## Hf2CrMoN2 (Amm2)
GGA-PBEsol results
S-wave velocity of the polycrystalline material: 2.838 km/s
θ_D from elastic constants: 403.9 K

## SrB2S4 (Cccm)
r²SCAN results
S-wave velocity of the polycrystalline material: 3.163 km/s
θ_D from elastic constants: 387.8 K